Simulation summary

diamond cubic elemental silicon (Fd-3m), Ta_i, net spin 1 μB at charge 0 and 0 μB at charge -1 by HSE06 (remark: such values missed their lab check) → emission bandwidth at 0 K for hole capture by a center of charge -1 0.11 eV
monoclinic gallium sesquioxide, Va_O, on the O site with 4 Ga neighbours at a mean 2.01 Å, net spin 0 μB at charge +2 and 1 μB at charge +1, in a metastable form at charge +1 by DD-r²SCAN (remark: one charge is never the lowest (negative U); the host also self-traps holes; such values missed their lab check) → emission bandwidth at 0 K for hole capture by a center of charge +1 0.55 eV
monoclinic zirconium(IV) oxide, S_O, on the O site with 3 Zr neighbours at a mean 2.09 Å, net spin 0 μB at charge +6 and 1 μB at charge +5, in a metastable form at charge +5 by r²SCAN (remark: it has rearranged away from the named sites; one charge is never the lowest (negative U); an unsure charge correction; the host also self-traps holes; such values missed their lab check) → emission bandwidth at 0 K for hole capture by a center of charge +5 0.53 eV
4H-carborundum, Au_i, net spin 0 μB at charge +1 and 1 μB at charge 0, in a metastable form at charge +1 by r²SCAN (remark: one charge is never the lowest (negative U); such values missed their lab check) → emission bandwidth at 0 K for hole capture by a center of charge 0 0.32 eV